| compound | case | theory | remark | reaction Gibbs free energy (T = 300 °C, p = 1 bar) [kJ mol⁻¹] | reaction Gibbs free energy (T = 400 °C, p = 1 bar) [kJ mol⁻¹] |
|---|---|---|---|---|---|
| the gas-phase reaction Al(CH3CH(CH3)O)(CH3)2 + Si(OH)2(OSiH3)2 → Al(OSi(OH)(OSiH3)2)(CH3CH(CH3)O)(CH3) + CH4 | second reactant: a molecular model of a geminal silanol; surface modeled: silica | ωB97M-V//ωB97X-D3(BJ) | not checked against measurements; the new group bends back onto the metal, which a surface may not allow | -128.4 | -118.3 |